Simulation summary

r2SCAN gives Sc3Ir2Ge3 (Cmcm, orthorhombic) a volume of 17.7 A^3/atom.
a hydrogen-like model (on r²SCAN+rVV10's band mass) predicts that substitutional Br on the Se site in ordered Mg0.5Cd0.25Zn0.25Se (I-42m, tetragonal) (remark: a hydrogen-like estimate) has a deepest defect transition level measured from the nearer of the VBM and CBM (HSE06) of 0.04 eV and an impurity donor depth below the bottom of the conduction band with the HSE06 hybrid functional of 0.04 eV.
HSE06 predicts that ZnAlPSe (R3m, rhombohedral) has an enthalpy of formation of -0.79 eV per atom.
r²SCAN0 predicts that Lu8Y7SbO24 (P-3m1, trigonal) has a mass density of 7.20 g/cm3 and a ΔE vs. competing phases of 135 meV/atom.